According to DFT (r2SCAN), tetragonal WMnIrRh in I-4m2 (remark: not the ground state) has a calculated density of 15.51 g/cm³, a ⟨d<sub>NN</sub>⟩ of 2.697 Å, an a of 3.940 Å, a unit cell dimension c of 7.365 Å and a Mn-site bond length averaged over the 12 nearest neighbours of 2.726 Å.